DFT results

Mn₂P₃O₁₀ (P-1, no. 2) | r²SCAN+U | energy above hull 43 meV/atom | density 2.62 g/cm³
La₈Te (P-62m, no. 189) | DFT-r2SCAN | field gradient Vzz (Te) -11.0 ×10²¹ V/m² | field gradient's asymmetry (Te) 0.00
MgFe6As4 (P-6m2) | DFT-r2SCAN | bulk modulus 98 GPa
Zr2RhGa3 (Cm) | DFT-r2SCAN | electrons per atom (filled shells, Zr 4d) 3.0 | band centre from the Fermi level (filled shells, Zr 4d) -2.11 eV | electrons per atom (filled shells, Rh 4d) 8.3 | band centre from the Fermi level (filled shells, Rh 4d) -2.73 eV | electrons per atom (filled shells, Ga 4s) 1.0 | band centre from the Fermi level (filled shells, Ga 4s) -7.10 eV
Ni(BF4)F (C2/c) | r²SCAN+U | quadrupole coupling size (B) 0.103 MHz | highest NQR line (B) 0.059 MHz
Ca₂CdBiSb (Cmc2₁, no. 36) | DFT-HSE06 | theoretical least direct gap 0.64 eV | theoretical band gap with spin-orbit coupling 0.15 eV | theoretical least direct gap with spin-orbit coupling 0.23 eV
Ca₄TbO(BO₃)₃ (Cm, no. 8) | DFT-HSE06 (remark: 4f levels left out) | theoretical band gap 6.2 eV
C₁₈H₁₂Dy₂O₁₄ (P-1, no. 2) | r²SCAN+rVV10 shifted to the HSE06 gap | refractive index at long wavelengths 1.73 | electronic permittivity 2.99 | refractive index at 589 nm 1.77 | birefringence at long wavelengths 0.199 | birefringence at 589 nm 0.232 | Abbe number 25
La₃AlO₆ (Cmc2₁, no. 36) | DFT-r2SCAN | mean Bader charge (La) 2.14 e | mean Bader charge (Al) 2.54 e | mean Bader charge (O) -1.49 e
ordered TiNiPdIn₀.₅Al₀.₅ (P-4m2, no. 115) | DFT-r2SCAN | unscreened plasma energy of free electrons 3.73 eV | least unscreened plasma energy over polarisations 3.62 eV | lowest plasmon 14.11 eV | sunlight absorbed by an opaque piece 46 % | daylight through a 10 nm film 25 % | width of hyperbolic range 0.00 eV
Ba₂GeO₄ (Pnma, no. 62) | DFT-r2SCAN | shear modulus 24.3 GPa | Young's modulus 64.6 GPa | Poisson ratio 0.33 | density 4.95 g/cm³ | hydrostatic bulk modulus 61.9 GPa | universal anisotropy index 0.82 [experiment: density = 5.71 g/cm³ (orthorhombic)]
SrCo(PO₄)₂ (R-3, no. 148) | r²SCAN+U | electrons per atom (filled shells, Co 3d) 6.9 | band centre from the valence band top (filled shells, Co 3d) -3.71 eV | electrons per atom (filled shells, P 3p) 1.0 | band centre from the valence band top (filled shells, P 3p) -4.99 eV | electrons per atom (filled shells, O 2p) 5.0 | band centre from the valence band top (filled shells, O 2p) -2.82 eV